Simulation summary

Formula, Space group, System, Method, Result
WRuCu, "I4mm, tetragonal", -, vdW-DF-cx, density of states within about 0.2 eV of the Fermi energy 0.958 states/eV per atom; average Fermi velocity 2.172 10⁵ m/s
K2NiH4, "I4/mmm, tetragonal", applied [001]–[100] shear of +2.25%, LDA, theoretical energy gap 1.33 eV
MgMnBr6, "P312, trigonal", -, WC, V/N 24.9 A^3/atom
HfTe, "P63/mmc, hexagonal", -, PET-OMat-S (machine-learned potential), V/N 23.4 A^3/atom